Calculated properties

Task: estimate the DFT-PBEsol result for Ni at the Σ19 (116)[1-10] symmetric tilt grain boundary in bcc Mo (one solute atom per 0.61 nm²) (remark: the same calculation in r2SCAN missed its lab check).
Answer: E_seg at the most favorable segregation site, relative to a substitutional site in bulk Mo (negative if bound) -1.71 eV